DFT results

## orthorhombic In7As5Sb2 (Immm), neutral As_i, 28-atom cell, chemical potentials of the pure elements
PBEsol results
E_f: 0.66 eV

## tetragonal LaRhPdSi2 (I-4m2), neutral Si_i, 25-atom cell, chemical potentials of the pure elements
r2SCAN+SOC results
remark: doubtful: it includes the strain energy of another functional's geometry
E_f: 2.46 eV

## monoclinic La2Zn2Al3 (P2_1/m), neutral V_La (12-fold site), 28-atom cell, chemical potentials of the pure elements
r2SCAN+SOC results
E_f: 4.04 eV

## monoclinic Sn2Si6C7Ge (Cm), neutral Ge_Sn (site 1 of 2), 32-atom cell, chemical potentials of the pure elements
PET-OMAD-S (machine-learned potential) results
E_f: -1.05 eV

## YScN2 (Pmm2), neutral Sc vacancy (site 2 of 4), 32-atom cell, from the pure elements
PET-OMat-S (machine-learned potential) results
E_f: 8.56 eV

## Y2Pt4GeSi3 (P-4m2), neutral Si vacancy (4-fold site), 30-atom cell, from the pure elements
PBEsol results
E_f: 1.43 eV

## trigonal Hg3Zn5S7Se (P3m1), neutral V_Hg (site 3 of 3), 48-atom cell, chemical potentials of the pure elements
PET-OMat-S (machine-learned potential) results
E_f: 1.75 eV

## hexagonal Hf4GaSnN2 (P-6m2), neutral Ga_Hf (site 1 of 2), 32-atom cell, chemical potentials of the pure elements
mBEEF results
remark: doubtful: it includes the strain energy of another functional's geometry
E_f: 3.19 eV

## rhombohedral cadmium selenide (CdSe) (R3m), neutral V_Cd (site 3 of 3), 24-atom simulation cell, Se-rich chemical potentials
r2SCAN-L results
remark: doubtful: it includes the strain energy of another functional's geometry
E_f: 2.05 eV

## TeSe2 (C2), neutral Se vacancy, 24-atom cell, Te-rich
vdW-DF-C09 results
remark: doubtful: it includes the strain energy of another functional's geometry
E_f: 1.24 eV

## tetragonal Sr2MnFeO6 (P4/mmm), neutral Mn_Fe, 40-atom cell, chemical potentials of the pure elements
HSE06 results
remark: doubtful: it includes the strain energy of another functional's geometry
E_f: -0.87 eV

## GaAl3As4 (R3m), neutral As vacancy (site 8 of 8), 48-atom cell, from the pure elements
PBEsol results
E_f: 3.73 eV